First-principles data

Formula	Symmetry	Method	Result
Ag5 Eu1 In1	Pnma	r²SCAN	CIE L* 86; CIELAB a* (+ red, − green) 2; CIELAB b* 2; CIE 1976 a,b chroma 3
Ca2 Ni2 Zn3	C2/m	r²SCAN	elastic tensor component C44 57.7 GPa; elastic tensor component C55 29.3 GPa; elastic tensor component C66 27.6 GPa; elastic tensor component C15 -6.0 GPa; elastic tensor component C25 11.2 GPa; elastic tensor component C35 13.3 GPa
Ag7 F5 Se1	Cmcm	r²SCAN	number of 4d electrons per silver atom in filled states 9.9; centre of gravity of the occupied Ag 4d states with respect to the Fermi energy -2.96 eV; number of 4p electrons per selenium atom in filled states 4.8; centre of gravity of the occupied Se 4p states with respect to the Fermi energy -3.55 eV; number of 2p electrons per fluorine atom in filled states 5.7; centre of gravity of the occupied F 2p states with respect to the Fermi energy -4.60 eV
Cs1 F5 Mg1 Pd1	Imma	HSE06	calculated band gap Eg 3.12 eV
Cl4 In2 Li1 Na1	P1	r²SCAN+rVV10	hole mass mh at 16° off the b-axis 0.20 m₀; mh at 16° to the (100) plane normal 0.82 m₀; hole effective mass at 19° from the normal to the ab plane 1.5 m₀
Cr1 F5 Pb1	C2/c	r²SCAN+U	mean Bader effective charge QB of Pb 1.66 e; mean Bader effective charge QB of Cr 2.08 e; mean Bader effective charge QB of F -0.75 e
Ag2 Ba1 Ga4 Pd1	R-3m	r²SCAN	number of 5p electrons per barium atom in filled states 5.9; centre of gravity of the occupied Ba 5p states with respect to the Fermi energy -13.88 eV; number of 4d electrons per palladium atom in filled states 9.3; centre of gravity of the occupied Pd 4d states with respect to the Fermi energy -3.55 eV; number of 4d electrons per silver atom in filled states 9.7; centre of gravity of the occupied Ag 4d states with respect to the Fermi energy -5.52 eV
Ca1 Ge2 Mn2	I4/mmm	r²SCAN	σ_abs/V for a small spherical nanoparticle in water at λ = 400–700 nm 12 μm²/μm³; σ_abs/V for a small spherical nanoparticle in water at λ = 700–1350 nm 3.2 μm²/μm³
Ag3 Br2 F6 Pu1	C2/m	r²SCAN+U	net magnetization 0.15 T
Y5Mg4Pd	P4/mmm	r²SCAN	bare plasma frequency ωpl 3.17 eV; √⟨v_F²⟩ 3.78 ×10⁵ m/s; ρλ 19.8 ×10⁻¹⁶ Ω m²; minimum unscreened plasma frequency 2.97 eV; largest principal plasma frequency 3.26 eV; resistivity–mean free path product along the best axis 18.9 ×10⁻¹⁶ Ω m²
Hf1 La2 Pt2 Zr1	Ibam	r²SCAN	minimum Hf–Pt interatomic distance 2.69 Å; minimum Zr–Pt interatomic distance 2.72 Å; minimum La–Pt interatomic distance 2.95 Å
Gd3 Lu5 O12	P1	r²SCAN	electron effective mass for density of states calculations 0.41 m₀; effective density of states at the conduction band edge at 300 K 6.6e+18 per cm³; energy offset of the next same-spin conduction band 0.65 eV; energy distance to the bottom of the conduction band of opposite spin 0.02 eV; hole mass 4.9 m₀; DOS effective mass m*_DOS (holes) 3.4 m₀
K2 O15 Si6 Ti1	Cc	r²SCAN	r2SCAN band gap without spin-orbit coupling 4.08 eV
Al5 Cu1 V6	Immm	r²SCAN	average volume of vanadium atoms by Bader partitioning 13.4 Å³; average volume of copper atoms by Bader partitioning 18.3 Å³; average volume of aluminum atoms by Bader partitioning 14.5 Å³
La6 P3 S2 Se1	C2/m	r²SCAN+rVV10	La-5d N(EF) per eV per La atom 0.55; La-4f N(EF) per eV per La atom 0.092; P-3p N(EF) per eV per P atom 0.063; Se-4p N(EF) per eV per Se atom 0.061; S-3p N(EF) per eV per S atom 0.055
C9H13Cl2CuN3	P-1	r²SCAN+rVV10	hole mass mh at 4° off the b-axis 28 m₀; mh* at 9° from [10−1] 39 m₀